compound, space group, functional, result
intermetallic Mg2CoCu3, R-3m, GGA-PBEsol, formation energy -0.02 eV per atom
tin platinum oxide SnPtO4, Fdd2, r²SCAN, average distance between Sn and its 6 nearest neighbours 2.049 Å